Crystal	Space group	Case	Functional	Remark	Result
wurtzite AlN	P63mc	Ga on Al's site next to a vacancy of Al, net spin 2 μB at charge -1 and 1 μB at charge -2	HISS	such values missed their lab check	vertical emission energy for radiative electron capture at charge state -1 2.85 eV; vertical optical ionization energy, electron to the conduction band, initial charge state -2 4.62 eV; vertical PL energy, valence band hole captured by the defect at q = -2 2.00 eV; vertical optical ionization energy, hole to the valence band, initial charge state -1 3.77 eV
reactant complex of the gas-phase reaction Hf(CH3O)(MeCp)2(CH3) + HOSiH2OSiH2OH → Hf(OSiH2OSiH2OH)(CH3O)(MeCp)2 + CH4	-	singlet; path: direct proton transfer from the second OH; second reactant: a molecular model of a pair of neighbouring silanols; surface modeled: silica	PBE0-D3(BJ)//ωB97X-D3(BJ)	not checked against measurements	enthalpy minus the summed enthalpies of the isolated reactants, all at 298 K -58.7 kJ mol⁻¹
reaction Ru(acac)2(CO)2* → Ru(acac)(CO)2* + acac* on Ru(0001) precovered with 5.0 O per nm²	-	1.59 nm² cell, acac: acetylacetonate	harmonic transition-state theory on optB88-vdW//rev-vdW-DF2	the same calculation in rev-vdW-DF2 missed its lab check on clean surfaces' barriers; a lower path may have been missed; any barrier to entering the layer is left out; DFT didn't follow the whole path; may be too fast, as any rise to the separated fragments isn't counted	log₁₀ of the reaction probability per gas-surface collision at 300 °C, without blocking by the layer 0.0
bare GaN(10-10)	-	recoil ejection of Ga from the surface, kick 25° from the outward normal at a random open azimuth to the Ga atom, which has 3 Ga-N bonds to the surface and lies 0.26 Å below the highest atom, 0.99 nm² cell at 0 K	r2SCAN molecular dynamics	not checked against measurements	threshold recoil energy E_th 10.4 eV; recoil threshold energy normalised by the frozen-atom removal energy 1.16
gaseous RhC22H38N4 in the saturated vapor over solid Rh2(C11H19N2)4 (C11H19N2 has SMILES CC(C)(C)c1cc(C(C)(C)C)[n-]n1)	-	molecular solid crystallizing in C2/c, primitive cell containing 2 formula units	rev-vdW-DF2	this method missed its lab check on differences between like compounds; melting and decomposition are ignored; this method overstates metal-organics' vapor pressures, on average over tenfold; this functional's sublimation energies depend on the pseudopotentials	vapour-phase mole fraction at the temperature where the vapour pressure reaches 1 Torr 3.6e-09
gaseous V(OH)(OEt)2	-	name: diethoxo(hydroxo)vanadium	ωB97M-V//ωB97X-D3(BJ)	not checked against measurements	adiabatic electron affinity (AEA) 0.83 eV
ordered Hf0.5Zr0.5O2	Pc, No. 7	pair made of zirconium-site aluminum and hafnium-site aluminum (Al_Zr–Al_Hf), polar orthorhombic phase, Hf and Zr in alternate (001) planes, charge -1, spin 1/2, about C1 symmetry, nucleus: O with 1 Al at 1.95 Å, 1 Hf at 2.04 Å and 1 Zr at 2.17 Å, 2.46 Å from the atom with the most spin	DD-PBE0 on HSE06 geometries	this charge is never the stable one	isotropic ¹⁷O hyperfine constant A_iso -19.1 MHz; axial component of the ¹⁷O hyperfine tensor, (A∥ − A_iso)/2 -18.5 MHz; eQV_zz/h at the ¹⁷O nucleus -1.26 MHz; N↑ − N↓ in the atom's Voronoi cell 0.108 electrons
melt-quenched amorphous InGaZnO4 (quench rate 270 K/ps)	-	In atom (bonded to 5 O; 2.72 Å from the defect) at interstitial H (charge +1; as a hydroxyl; nearest metals Zn at 2.6 Å, In at 2.6 Å, In at 2.7 Å, Zn at 2.9 Å and Ga at 3.2 Å)	r²SCAN	not checked against measurements; a learned potential made the glass; includes a lasting rearrangement of the glass; without the cell's charged background, about 0.2 eV higher per unit of positive charge; with the core hole its sign may differ	initial-state ΔBE(In 1s) vs. the In mean in the defect-free film 0.09 eV; initial-state In 1s core-level shift (CLS) from the same atom's binding energy in the pristine structure -0.18 eV
amorphous phase of In-Ga-Zn-O with 1:4:1 cation stoichiometry	-	H atom (neighbours Ga at 1.63 Å (which has 4 O), Zn at 1.80 Å (3 O); nearest O at 2.34 and 2.42 Å) at interstitial H (charge -1; as H on metal; nearest metals Ga at 1.6 Å, Zn at 1.8 Å, Ga at 2.8 Å, Ga at 2.9 Å and Ga at 3.0 Å)	HSE06 on r2SCAN geometries	such values missed their lab check, which had only other elements; a learned potential made the glass; usually not the lowest form at this charge	²H quadrupole coupling C_Q (eQV_zz/h) 0.073 MHz; EFG asymmetry parameter η 0.19
one Sb adatom at the A step of Cu(111), the step with a square microfacet	-	-	transition-state theory on RPBE with r2SCAN+rVV10's prefactor	the same calculation in r2SCAN+rVV10 missed its lab check on barriers; the prefactor is assumed, and may be tenfold off; only a scale, as the barrier is under 3 kT	step-down rate per path via exchange with a step-edge atom at 250 °C 1.4e+11 s⁻¹; step-down rate per path via exchange with a step-edge atom at 400 °C 2.4e+11 s⁻¹
(101) surface of α-cristobalite SiO2 with 4.9 Q³ silanols/nm²	-	band of the Si-O stretch of OH bonded to Si (one mode per cell) at the reacting site after the step O-H* + InMe3 → O-InMe2* + CH4, in-plane cell area of 1.6 nm²	PBEsol	the product may have lower forms	mean length of the bonds involved in the stretch 1.638 Å
elementary step Ni(CH2CHCH2)2(ads) → Ni(CH2CHCH2)(CH2CHCH)(ads) + H(ads) on N(CH3)2-precovered (2.9 nm⁻²) δ-Ni2Si(100) with Ni termination, indexed in the b < a < c setting	-	in-plane cell area 1.05 nm²	RPBE//rev-vdW-DF2	the layer rearranges into a higher form than its reference, and a lower one may exist	transition-state energy referenced to the vapor-phase reactant 1.81 eV
amorphous phase of In-Ga-Zn-O with 2:1:2 cation stoichiometry	-	O atom (bonded to 2 In and 1 Ga; 1.61 Å from the defect) at interstitial H (charge +1; as a hydroxyl; nearest metals In at 2.6 Å, Zn at 2.7 Å, In at 2.7 Å, Ga at 2.7 Å and In at 3.0 Å)	HSE06 on r2SCAN geometries	such values missed their lab check; a learned potential made the glass	¹⁷O quadrupolar coupling constant C_Q 3.75 MHz
NbN	P-6m2, No. 187	gold diffusion by exchange with a vacancy, at a N lattice site with a paired N vacancy, rich limits bounded by the pure elements or by spontaneously forming vacancies, no competing compounds included	PBEsol on r2SCAN geometries	the same calculation in r2SCAN missed its lab check; diffusion in real samples may be far faster	activation energy of diffusion with equilibrium vacancies, Nb-rich 4.29 eV; activation energy of diffusion with equilibrium vacancies, N-rich 6.95 eV
SiO2/Si3N4 interface	-	Si atom (bonded to 3 O at 1.63 to 1.65 Å and 1 Si at 2.43 Å; 1.4 Å from the defect's centre; 4.5 Å into the amorphous SiO2 from the interface) at an O vacancy (charge 0; 5.2 Å into the amorphous SiO2 from the interface) in a stack	PBEsol ΔSCF on HSE06 geometries	atoms' shifts narrowly missed their lab check; one small model of the interface; the frozen core made Si's shifts 12% too large in test molecules	change in the same atom's Si 2p binding energy on introducing the defect -0.57 eV; Si 2p initial-state shift referenced to the same atom without the defect -0.12 eV; Si 2p ΔBE, final-state part (with defect minus without, same atom) -0.45 eV
amorphous oxide of Ga and Zn in the atomic ratio 1:1	-	O atom (bonded to 1 Ga and 3 Zn; 3.61 Å from the defect) at an O vacancy (charge 0; the missing O was bonded to 1 Ga and 2 Zn; nearest metals Zn at 1.4 Å, Ga at 1.7 Å, Zn at 1.9 Å, Ga at 3.1 Å and Ga at 3.4 Å)	r²SCAN	such values missed their lab check; a learned potential made the glass	¹⁷O quadrupolar coupling constant C_Q -3.30 MHz; EFG asymmetry parameter η 0.49
the reaction N2O* → N2* + O* on Mo(110) precovered with 1.8 CH2CHCHCH2 per nm²	-	1.12 nm² cell	r2SCAN+rVV10//rev-vdW-DF2	the same calculation in rev-vdW-DF2 missed its lab check on clean surfaces' barriers; the layer has a lower arrangement that the search missed; the layer rearranges into a higher form than its reference, and a lower one may exist; no saddle, as the path falls straight to the products; the top lies below the separated reactants or products	maximum energy along the proposed path relative to the separately adsorbed products 3.57 eV; maximum energy along the proposed reaction path, relative to the gas-phase reactant -3.19 eV
PtCl2(CO) + GeH4 → PtH(GeH3)Cl2(CO) (gas phase, oxidative addition)	-	-	CCSD(T)//ωB97X-D3(BJ)	the same calculation in ωB97M-V missed its lab check on transition metals' reaction enthalpies; a species has a lower, rearranged form; the bond is only partly broken in the product	enthalpy change from reactants to products at 298 K -131.1 kJ mol⁻¹
an O vacancy near the interface of HfO2 on Ga-terminated GaAs(001)	-	4.4 Å into the amorphous HfO2 from interface 2, the lower cation-terminated (001) face of GaAs against HfO2, at a site bonded to 3 Hf	HSE06	one site in one model; one charge is only metastable; this method missed its lab check; includes rebonding	optical (vertical) defect level for charge 0 → +1, referenced to the valence band edge of GaAs 0.74 eV; lattice relaxation energy following the vertical 0 → +1 transition 1.01 eV; mass-weighted distortion ΔQ (+1/0) 7.9 amu^½ Å
B4 ZnO	-	pair made of zinc-site silicon and zinc-site lithium (Si_Zn–Li_Zn), charge state +1, Cs symmetry	PBEsol at r2SCAN's lattice	further local modes may be missing	⟨d(Si–O)⟩ over 4 O neighbors of the defect Si 1.673 Å; ⟨d(Li–O)⟩ over 3 O neighbors of the defect Li 1.936 Å
Pd2Si	P-62m	(10-10) surface, Fe2P-type structure, 16.8 Å slab, relaxed in the 1×1 cell, cut between atomic planes 1.49 Å apart, with Pd and Si outermost on one side and Pd on the other, on the side cut with Pd outermost, for the Si atom 1.79 Å below the outermost atom	r²SCAN	may depend on the slab's thickness; the slab may have begun to change phase, so it may depend on the thickness	outward displacement from the ideal bulk position 0.15 Å; in-plane shift Δr_∥ from the bulk lattice site 1.75 Å; QTAIM atomic charge 1.02 e; d_min(Si-Pd) 2.348 Å
sublimation 1/2 Ga2(C7H17N2O)2(Me)4(s) → GaC9H23N2O(g) (C7H17N2O has SMILES CN(C)CC([O-])CN(C)C)	-	hypothetical molecular crystal, packing as in the In analogue, space group P-1, 1 formula unit per primitive cell, disorder removed by choosing one ordered arrangement	PBE0-D4//rev-vdW-DF2	the same calculation in rev-vdW-DF2 missed its lab check on differences between like compounds	enthalpy of sublimation at 298 K 104.2 kJ mol⁻¹
amorphous In-Ga-Zn oxide (In:Ga:Zn = 1:3:6)	-	Ga atom (bonded to 4 O; 3.42 Å from the defect) at an O vacancy (charge +2; the missing O was bonded to 1 In, 1 Ga and 2 Zn; nearest metals Ga at 2.2 Å, Zn at 2.2 Å, Zn at 2.3 Å, In at 2.5 Å and Zn at 2.9 Å)	LAK on r2SCAN geometries	such values missed their lab check; a learned potential made the glass	⁷¹Ga quadrupole coupling constant (C_Q) 10.3 MHz
MoS2	-	recoiling S atom, 2H polytype, bonded to 3 Mo, 150-atom cell at 0 K, at r2SCAN+rVV10's lattice, kicked about 3° off [0001], 47° from pointing at a bonded neighbour, on a line that passes 0.2 Å from the S atom 3.1 Å ahead, one trajectory after a recoil of 32.6 eV	HSE06 on r2SCAN geometries	not checked against measurements	total formation energy of the relaxed residual defects 6.73 eV